Simulation summary

1. 3C-SiC (space group F-43m), substitutional Au impurity at the Si site (Au_Si), 3C polytype, charge -2, spin 1/2, about Cs symmetry, nucleus: Si with 4 C at 1.82 to 1.90 Å, 1.82 Å from the atom with the most spin: DFT-HSE06 (remark: the isotropic part lacks core polarization) isotropic ²⁹Si hyperfine coupling a 15.8 MHz, axial ²⁹Si hyperfine coupling b (A∥ = a + 2b) 0.20 MHz
2. sinoite (Si2N2O), substitutional Co impurity at the Si site (Co_Si), charge -2, spin 3/2, about C1 symmetry, nucleus: Si with 1 O at 1.64 Å and 3 N at 1.65 to 1.75 Å, 3.16 Å from the atom with the most spin: r²SCAN on HSE06 geometries (remark: the isotropic part lacks core polarization) isotropic ²⁹Si hyperfine coupling a -0.82 MHz, axial ²⁹Si hyperfine coupling b (A∥ = a + 2b) -0.35 MHz
3. Si, defect pair of Ni in an interstitial position and a substitutional Se dopant (Ni_i–Se_Si), charge +1, spin 1/2, about Cs symmetry, nucleus: Si with 4 Si at 2.35 to 2.36 Å, 5.8 Å from the atom with the most spin, mean of 2 alike: PBEsol on HSE06 geometries (remark: probably depends on the cell's size; the isotropic part lacks core polarization) isotropic ²⁹Si hyperfine coupling a -16.5 MHz, axial ²⁹Si hyperfine coupling b (A∥ = a + 2b) -0.51 MHz
4. zinc-blende SiGe (space group F-43m), Hg on Si's site, an ordered alloy, charge 0, spin 1, about C3v symmetry, nucleus: Si with 4 Ge at 2.40 Å, 5.97 Å from the atom with the most spin, mean of 6 alike: DFT-HSE06 (remark: the ground state is unsure; the isotropic part lacks core polarization) isotropic ²⁹Si hyperfine coupling a -3.00 MHz, axial ²⁹Si hyperfine coupling b (A∥ = a + 2b) -1.24 MHz
5. β-Si3N4 (space group P63/m), defect pair of a substitutional Ti impurity at the Si site and a substitutional P impurity at the Si site (Ti_Si–P_Si), charge -2, spin 1/2, about C1 symmetry, nucleus: Si with 4 N at 1.67 to 1.77 Å, 2.96 Å from the atom with the most spin: DD-PBE0 on HSE06 geometries (remark: the isotropic part lacks core polarization) isotropic ²⁹Si hyperfine coupling a -21.4 MHz, axial ²⁹Si hyperfine coupling b (A∥ = a + 2b) -0.89 MHz
6. alpha-quartz SiO2, defect pair of a substitutional Hf impurity at the Si site and a substitutional B impurity at the Si site (Hf_Si–B_Si), charge 0, spin 1/2, about C1 symmetry, nucleus: Si with 4 O at 1.60 to 1.65 Å, 3.02 Å from the atom with the most spin: DFT-HSE06 (remark: the isotropic part lacks core polarization) isotropic ²⁹Si hyperfine coupling a 14.0 MHz, axial ²⁹Si hyperfine coupling b (A∥ = a + 2b) -0.61 MHz
7. tetragonal ZrSiO4 (space group I41/amd), substitutional Y impurity at the Zr site (Y_Zr), charge 0, spin 1/2, about C1 symmetry, nucleus: Si with 4 O at 1.60 to 1.66 Å, 1.66 Å from the atom with the most spin: DFT-HSE06 (remark: the defect's images may have set the spin's place; the isotropic part lacks core polarization) isotropic ²⁹Si hyperfine coupling a 23.6 MHz, axial ²⁹Si hyperfine coupling b (A∥ = a + 2b) -0.86 MHz